* cinnabar (HgS) in P3221, +3% biaxial strain in the (0001) plane, other dimensions held: r²SCAN+D3(BJ) energy relative to the unstrained cell 5.322 meV/atom, mean in-plane stress, positive in tension 1.142 GPa
* Mg2 Pb1 Sb4 Si1 in I4̄, ε_biax = +0.8% in the (001) plane: GGA-PBEsol energy relative to the unstrained cell 0.565 meV/atom, mean in-plane stress, positive in tension 0.342 GPa
* tetragonal SrC₂ in I4/mmm, ε_biax = +2.4% in the (110) plane: AM05 energy relative to the unstrained cell 8.312 meV/atom, mean in-plane stress, positive in tension 2.971 GPa
* Ag2 Bi1 Cl6 Tl1 in R3, ε_biax = +2% in the (0001) plane: r²SCAN energy relative to the unstrained cell 1.882 meV/atom, mean in-plane stress, positive in tension 0.536 GPa
* Hg1 In4 S1 Sb4 in R3m, +2% [11̄00] uniaxial strain: CHGNet 0.3.0 (machine-learned potential) energy relative to the unstrained cell -0.487 meV/atom, uniaxial stress, positive in tension 0.118 GPa
* Ag2 Ba2 F2 Se1 Te1 in P4mm, +3% biaxial strain in (100), no Poisson relaxation: GGA-PBEsol energy relative to the unstrained cell 14.01 meV/atom, mean in-plane stress, positive in tension 3.071 GPa
* ordered CsLaS₀.₅Se₁.₅ in P3m1, ε_biax = -0.75% in the (0001) plane: r²SCAN energy relative to the unstrained cell 0.899 meV/atom, mean in-plane stress, positive in tension -0.546 GPa
* cadmoselite (CdSe), -2.25% uniaxial deformation along [112̄0], cell otherwise fixed: bond-order (force field) energy relative to the unstrained cell 3.937 meV/atom, uniaxial stress, positive in tension -2.168 GPa
* ordered In₀.₅Ga₀.₅S₀.₇₅Se₀.₂₅ in R3m, ε_biax = +2% in the (0001) plane: r²SCAN+D3(BJ) energy relative to the unstrained cell 6.593 meV/atom, mean in-plane stress, positive in tension 2.066 GPa
* stannite Cu₂HgSnS₄, ε_biax = +1.5% in the (001) plane: r²SCAN+SOC energy relative to the unstrained cell 2.094 meV/atom, mean in-plane stress, positive in tension 1.042 GPa
* Al1 B1 Ga1 P3 in P3m1, ε_biax = -0.75% in the (0001) plane: AM05 energy relative to the unstrained cell 1.282 meV/atom, mean in-plane stress, positive in tension -1.558 GPa
* Si2GeSn in Fmm2, +1.5% uniaxial strain along [001], other dimensions held: r²SCAN energy relative to the unstrained cell 1.946 meV/atom, uniaxial stress, positive in tension 1.740 GPa
* Ba1 Cu1 Se3 Y1 in Cmcm, ε_biax = -3% in the (001) plane: PET-MAD-S 1.6 (machine-learned potential) energy relative to the unstrained cell 16.68 meV/atom, mean in-plane stress, positive in tension -3.608 GPa
* ordered AgInSe₀.₅S₁.₅ in C2, +1.5% biaxial strain in (001), no Poisson relaxation: GGA-PBEsol energy relative to the unstrained cell 4.327 meV/atom, mean in-plane stress, positive in tension 1.820 GPa
* Ag2 Ge1 S3 in Cc, ε_biax = -0.5% in the (010) plane: r²SCAN energy relative to the unstrained cell 0.262 meV/atom, mean in-plane stress, positive in tension -0.378 GPa
* pseudocubic Si₃P₄ in P4̄3m, ε_biax = +1.5% in the (110) plane: vdW-DF energy relative to the unstrained cell 4.234 meV/atom, mean in-plane stress, positive in tension 2.247 GPa
* ordered Ga₀.₂₅Al₀.₇₅N in Cm, ε_biax = -1% in the (001) plane: r²SCAN energy relative to the unstrained cell 2.944 meV/atom, mean in-plane stress, positive in tension -4.263 GPa
* Ge1 Li2 Se3 in Imm2, ε_biax = -1% in the (001) plane: PET-MAD-S 1.6+D3(BJ) (machine-learned potential) energy relative to the unstrained cell 0.682 meV/atom, mean in-plane stress, positive in tension -0.463 GPa
* ordered Cd₀.₂Zn₀.₈O in R3m, ε_biax = +3% in the (0001) plane: r²SCAN energy relative to the unstrained cell 14.12 meV/atom, mean in-plane stress, positive in tension 5.852 GPa
* TeSe2 in R-3m, +3% biaxial strain in the (0001) plane, other dimensions held: r²SCAN+D3(BJ) energy relative to the unstrained cell 15.11 meV/atom, mean in-plane stress, positive in tension 2.756 GPa
* ordered Mg₀.₅Zn₀.₅O in P6̄m2, +1.6% [11̄00] uniaxial strain: r²SCAN energy relative to the unstrained cell 0.908 meV/atom, uniaxial stress, positive in tension 1.673 GPa
* tetragonal PbTiO₃, ε_biax = +3% in the (110) plane: LDA energy relative to the unstrained cell 14.16 meV/atom, mean in-plane stress, positive in tension 5.986 GPa
* Ca1 Li2 Rb2 Se4 Zn1 in C222, [010]–[001] shear strain: +3.38%: PET-OMat-S+D3(BJ) (machine-learned potential) energy relative to the unstrained cell 0.790 meV/atom, shear stress 0.283 GPa
* As1 N1 O1 Th2 in P3m1, ε_biax = +1.5% in the (0001) plane: r²SCAN+D3(BJ)-ATM energy relative to the unstrained cell 6.516 meV/atom, mean in-plane stress, positive in tension 3.412 GPa